DFT-PBEsol predicts that the (11-20) surface plane of Fe2Ni2AsP in No. 166 (3.7 Å slab) has a mean nearest-neighbour distance of 2.213 Å, a slab thickness d between the centres of the outermost atoms of 2.187 Å and a separation of the closest pair of atoms of 2.169 Å.
DFT-PBEsol predicts that a (001) surface slab of potassium metal (thickness of about 8 Å, with substitution of the outermost K by Cs) has a mean nearest-neighbour distance of 4.950 Å, a vertical distance between the top and bottom atoms of 6.672 Å and a separation between a replacement atom and the closest atom in the rest of the thin film of 4.950 Å.
DFT-PBE predicts that the (100) surface plane of Cd4ZnTe5 in No. 44 (6.9 Å slab) has a mean nearest-neighbour distance of 2.751 Å, a slab thickness d between the centres of the outermost atoms of 5.063 Å and a separation of the closest pair of atoms of 2.613 Å.
DFT-PBE gives the (110) surface plane of TiHfCN in No. 123 (8.9 Å slab) a mean nearest-neighbour distance of 2.142 Å, a slab thickness d between the centres of the outermost atoms of 6.742 Å and a separation of the closest pair of atoms of 2.031 Å.
DFT-PBEsol gives the (110) surface plane of Fe2PtNi in No. 47 (4.2 Å slab) a mean nearest-neighbour distance of 2.434 Å, a slab thickness d between the centres of the outermost atoms of 2.156 Å and a separation of the closest pair of atoms of 2.393 Å.
DFT-PBEsol gives the (110) surface plane of Fe3Sn in No. 225 (8.4 Å slab) a mean nearest-neighbour distance of 2.479 Å, a slab thickness d between the centres of the outermost atoms of 7.241 Å and a separation of the closest pair of atoms of 2.381 Å.
DFT-PBEsol predicts that the (010) surface plane of YTlBr4 in No. 65 (10.5 Å slab) has a mean nearest-neighbour distance of 2.848 Å, a slab thickness d between the centres of the outermost atoms of 9.427 Å and a separation of the closest pair of atoms of 2.744 Å.
DFT-PBE predicts that the (11-20) surface plane of yttrium monoaluminate in No. 167 (5.3 Å slab) has a mean nearest-neighbour distance of 1.928 Å, a slab thickness d between the centres of the outermost atoms of 4.489 Å and a separation of the closest pair of atoms of 1.816 Å.
DFT-PBEsol gives the (100) surface plane of rutile-type cobalt difluoride (9.2 Å slab) a mean nearest-neighbour distance of 1.961 Å, a slab thickness d between the centres of the outermost atoms of 8.936 Å and a separation of the closest pair of atoms of 1.939 Å.
DFT (r2SCAN) gives the (001) surface plane of NiNbO4 in No. 13 (9.9 Å slab) a mean nearest-neighbour distance of 1.860 Å, a slab thickness d between the centres of the outermost atoms of 9.523 Å and a separation of the closest pair of atoms of 1.822 Å.
DFT-PBE gives the (11-20) surface plane of In2AlAs3 in No. 156 (8.5 Å slab) a mean nearest-neighbour distance of 2.560 Å, a slab thickness d between the centres of the outermost atoms of 7.188 Å and a separation of the closest pair of atoms of 2.457 Å.
DFT-PBE predicts that the (110) surface of Li2CuGe in F-43m (8.5 Å film) has a mean nearest-neighbour distance of 2.482 Å, a slab thickness d between the centres of the outermost atoms of 6.984 Å and a separation of the closest pair of atoms of 2.414 Å.
DFT (r2SCAN) gives the (110) surface plane of tetragonal AGS (6.1 Å slab) a mean nearest-neighbour distance of 2.283 Å, a slab thickness d between the centres of the outermost atoms of 4.861 Å and a separation of the closest pair of atoms of 2.161 Å.
DFT-PBEsol predicts that the (110) surface plane of Co3Ni in No. 123 (3.4 Å slab) has a mean nearest-neighbour distance of 2.335 Å, a slab thickness d between the centres of the outermost atoms of 1.625 Å and a separation of the closest pair of atoms of 2.318 Å.
DFT-PBEsol gives the (110) surface plane of IrCoAl2 in No. 123 (6.2 Å slab) a mean nearest-neighbour distance of 2.470 Å, a slab thickness d between the centres of the outermost atoms of 4.285 Å and a separation of the closest pair of atoms of 2.389 Å.
PBE+D3(BJ) gives a sheet of ReSTe in R3m (1 layer) a mean nearest-neighbour distance of 2.509 Å, a vertical distance between the top and bottom atoms of 3.569 Å and a lattice parameter a of 3.211 Å.
DFT-PBEsol predicts that the (11-20) surface plane of distrontium nitride in No. 166 (7.6 Å slab) has a mean nearest-neighbour distance of 2.366 Å, a slab thickness d between the centres of the outermost atoms of 5.859 Å and a separation of the closest pair of atoms of 2.329 Å.
DFT-PBEsol gives the (11-20) surface of PtCoO2 in R-3m (7.0 Å film) a mean nearest-neighbour distance of 1.885 Å, a slab thickness d between the centres of the outermost atoms of 5.582 Å and a separation of the closest pair of atoms of 1.838 Å.
DFT-PBE gives the (100) surface plane of sodium aurate in No. 12 (8.9 Å slab) a mean nearest-neighbour distance of 2.144 Å, a slab thickness d between the centres of the outermost atoms of 6.772 Å and a separation of the closest pair of atoms of 2.051 Å.
DFT-PBEsol gives the (11-20) surface of Mg2AsCl in R3m (8.7 Å film) a mean nearest-neighbour distance of 2.474 Å, a slab thickness d between the centres of the outermost atoms of 7.515 Å and a separation of the closest pair of atoms of 2.376 Å.
DFT (LDA) predicts that the (111) surface plane of cuprite-type argentous oxide in No. 224 (8.0 Å slab) has a mean nearest-neighbour distance of 2.017 Å, a slab thickness d between the centres of the outermost atoms of 6.636 Å and a separation of the closest pair of atoms of 1.990 Å.
DFT-PBEsol predicts that the (110) surface plane of B1 cadmium(II) selenide (8.0 Å slab) has a mean nearest-neighbour distance of 2.653 Å, a slab thickness d between the centres of the outermost atoms of 6.215 Å and a separation of the closest pair of atoms of 2.645 Å.
DFT (r2SCAN) predicts that a two-dimensional (2D) nanosheet of In4TeSe2S has a mean nearest-neighbour distance of 2.634 Å, a vertical distance between the top and bottom atoms of 5.567 Å, a lattice parameter a of 4.078 Å, a cell length b of 7.024 Å, an average distance between Se and its 3 nearest neighbours of 2.659 Å and an average distance between Te and its 3 nearest neighbours of 2.823 Å.
DFT-PBE gives the (001) surface plane of zinc tungsten oxide in No. 13 (7.5 Å slab) a mean nearest-neighbour distance of 1.843 Å, a slab thickness d between the centres of the outermost atoms of 7.095 Å and a separation of the closest pair of atoms of 1.764 Å.
DFT-PBEsol predicts that the (010) surface plane of silver(I) selenide in No. 63 (15.5 Å slab) has a mean nearest-neighbour distance of 2.517 Å, a slab thickness d between the centres of the outermost atoms of 15.14 Å and a separation of the closest pair of atoms of 2.481 Å.
DFT-PBEsol predicts that the (100) surface plane of TiCoSi in No. 62 (6.1 Å slab) has a mean nearest-neighbour distance of 2.284 Å, a slab thickness d between the centres of the outermost atoms of 5.767 Å and a separation of the closest pair of atoms of 2.175 Å.
DFT-PBE gives the (100) surface plane of IrCuAl4 in No. 97 (6.1 Å slab) a mean nearest-neighbour distance of 2.477 Å, a slab thickness d between the centres of the outermost atoms of 5.067 Å and a separation of the closest pair of atoms of 2.450 Å.
DFT-PBEsol gives the (001) surface of YP in Fm-3m (22.4 Å film) a mean nearest-neighbour distance of 2.778 Å, a slab thickness d between the centres of the outermost atoms of 19.71 Å and a separation of the closest pair of atoms of 2.719 Å.
DFT-PBEsol gives the (001) surface plane of C54-titanium disilicide (12.8 Å slab) a mean nearest-neighbour distance of 2.508 Å, a slab thickness d between the centres of the outermost atoms of 10.65 Å and a separation of the closest pair of atoms of 2.488 Å.
DFT-PBE gives the (100) surface of LaNi2SnSi in I4mm (6.4 Å film) a mean nearest-neighbour distance of 2.441 Å, a slab thickness d between the centres of the outermost atoms of 5.054 Å and a separation of the closest pair of atoms of 2.193 Å.
DFT-PBE predicts that a (110) surface slab of VFe (thickness of about 10 Å, with substitution of the outermost V by Co) (remark: doubtful) has a mean nearest-neighbour distance of 2.450 Å, a vertical distance between the top and bottom atoms of 8.228 Å and a separation between a replacement atom and the closest atom in the rest of the thin film of 2.439 Å.
DFT-PBEsol gives the (11-20) surface plane of SnGe2SeTe2 in No. 156 (6.3 Å slab) a mean nearest-neighbour distance of 2.649 Å, a slab thickness d between the centres of the outermost atoms of 4.152 Å and a separation of the closest pair of atoms of 2.559 Å.